DFT results

With DFT-r2SCAN, we obtain for In4Mg (space group C2, No. 5) an average QTAIM charge of Mg of 1.45 e and an average QTAIM charge of In of -0.36 e. With DFT-r2SCAN, we obtain for Zn8Ir2Rh (space group Immm, No. 71) an average QTAIM charge of Rh of -0.71 e, an average QTAIM charge of Ir of -1.10 e and an average QTAIM charge of Zn of 0.36 e. Calculations on Pb2Sr3Ba (space group Pmc21, No. 26) with DFT-r2SCAN yield an average QTAIM charge of Ba of 1.14 e, an average QTAIM charge of Sr of 1.27 e and an average QTAIM charge of Pb of -2.47 e. With DFT-r2SCAN, we obtain for In2Pd5Ba (space group Immm, No. 71) an average QTAIM charge of Ba of 1.28 e, an average QTAIM charge of Pd of -0.47 e and an average QTAIM charge of In of 0.53 e. With DFT-r2SCAN, we obtain for PtRh2V3 (space group Imma, No. 74) an average QTAIM charge of V of 1.08 e, an average QTAIM charge of Rh of -0.99 e and an average QTAIM charge of Pt of -1.25 e. Calculations on AlZn3Ni12 (space group P4/mmm, No. 123) with DFT-r2SCAN yield an average QTAIM charge of Ni of -0.25 e, an average QTAIM charge of Zn of 0.32 e and an average QTAIM charge of Al of 2.06 e. Calculations on ZnMnSe2 (space group R3m) with DFT-r2SCAN yield an average QTAIM charge of Zn of 0.84 e, an average QTAIM charge of Mn of 1.12 e and an average QTAIM charge of Se of -0.98 e. Calculations on Al9Ir3La2 (space group Cmcm, No. 63) with DFT-r2SCAN yield an average QTAIM charge of La of 1.27 e, an average QTAIM charge of Ir of -4.72 e and an average QTAIM charge of Al of 1.29 e. With r²SCAN+rVV10, we obtain for RuTaS4 (space group Pmn21, No. 31) an average QTAIM charge of Ru of 0.69 e, an average QTAIM charge of Ta of 2.06 e and an average QTAIM charge of S of -0.69 e. Calculations on TlCl4 (space group C2/m, No. 12) with r²SCAN+rVV10 yield an average QTAIM charge of Tl of 1.39 e and an average QTAIM charge of Cl of -0.35 e. With r²SCAN+U, we obtain for SrCa7Mn5Ti3O22 (space group P1) an average QTAIM charge of Sr of 1.59 e, an average QTAIM charge of Ca of 1.60 e, an average QTAIM charge of Mn of 1.81 e, an average QTAIM charge of Ti of 2.31 e and an average QTAIM charge of O of -1.31 e. With DFT-r2SCAN, we obtain for Pd3CaO4 (space group Pm-3n, No. 223) an average QTAIM charge of Ca of 1.59 e, an average QTAIM charge of Pd of 0.83 e and an average QTAIM charge of O of -1.02 e. With DFT-r2SCAN, we obtain for Rh4ScLa2As3 (space group P-4m2, No. 115) an average QTAIM charge of La of 1.53 e, an average QTAIM charge of Sc of 1.49 e, an average QTAIM charge of Rh of -0.72 e and an average QTAIM charge of As of -0.57 e. Calculations on Mn2SrAsP (space group I4mm, No. 107) with DFT-r2SCAN yield an average QTAIM charge of Sr of 1.49 e, an average QTAIM charge of Mn of 0.77 e, an average QTAIM charge of As of -1.46 e and an average QTAIM charge of P of -1.56 e. Calculations on IrMn4Ta (space group F-43m, No. 216) with DFT-r2SCAN yield an average QTAIM charge of Ta of 1.13 e, an average QTAIM charge of Mn of 0.08 e and an average QTAIM charge of Ir of -1.43 e. Calculations on MnLa2Ge3 (space group Pmm2, No. 25) with DFT-r2SCAN yield an average QTAIM charge of La of 1.45 e, an average QTAIM charge of Mn of 0.07 e and an average QTAIM charge of Ge of -0.99 e. With DFT-r2SCAN, we obtain for SrCaLa2Co (space group P4/mmm) an average QTAIM charge of Sr of 0.73 e, an average QTAIM charge of Ca of 1.15 e, an average QTAIM charge of La of 0.24 e and an average QTAIM charge of Co of -2.13 e. With DFT-r2SCAN, we obtain for NiMnSc (space group Imma, No. 74) an average QTAIM charge of Sc of 1.42 e, an average QTAIM charge of Mn of -0.30 e and an average QTAIM charge of Ni of -1.12 e. With r²SCAN+rVV10, we obtain for C9H16B10O (space group P-1, No. 2) an average QTAIM charge of C of -0.25 e, an average QTAIM charge of H of -0.31 e, an average QTAIM charge of B of 0.86 e and an average QTAIM charge of O of -1.37 e. With r²SCAN+rVV10, we obtain for CdTl3K3I8 (space group R-3m, No. 166) an average QTAIM charge of K of 0.83 e, an average QTAIM charge of Tl of 0.60 e, an average QTAIM charge of Cd of 0.93 e and an average QTAIM charge of I of -0.65 e. With DFT-r2SCAN, we obtain for Al12Zn3Ge (space group P4/mmm, No. 123) an average QTAIM charge of Zn of -0.61 e, an average QTAIM charge of Al of 0.26 e and an average QTAIM charge of Ge of -1.32 e. Calculations on Sc3InS (space group Pnma) with DFT-r2SCAN yield an average QTAIM charge of Sc of 1.34 e, an average QTAIM charge of In of -2.20 e and an average QTAIM charge of S of -1.82 e. Calculations on LaScB2O6 (space group R-3, No. 148) with DFT-r2SCAN yield an average QTAIM charge of La of 2.29 e, an average QTAIM charge of Sc of 2.18 e, an average QTAIM charge of B of 2.41 e and an average QTAIM charge of O of -1.55 e. Calculations on Sc4AsTe3 (space group I4/mmm, No. 139) with DFT-r2SCAN yield an average QTAIM charge of Sc of 1.55 e, an average QTAIM charge of As of -1.90 e and an average QTAIM charge of Te of -1.44 e.